Simulation summary

Zr2NiAl3 (11-20) surface in R-3m, no spin by DFT (PBEsol) => vacuum work function 4.19 eV
Tb2Mg3Ni2 in Cmmm, (061) surface, no spin by r2SCAN meta-GGA => vacuum work function 3.41 eV